Computed values

Y3LuGaB3 in Cm was studied in PBEsol (remark: doubtful: the cell and its end members may not have kept one structure), where its ΔE$_{mix}$ vs. Cm Y$_3$LuB$_4$ and Cm Y$_3$LuGa$_4$ equals 173.8 meV atom⁻¹.